Computed values

bixbyite In2O3 (Ia-3), interstitial O, charge 0, atom: In with 7 O at 2.16 to 2.24 Å, 2.2 Å from the defect by r2SCAN meta-GGA → ground-state Bader charge of In 1.98 e, shift in the QTAIM atomic charge of In from its value in the defect-free crystal 0.05 e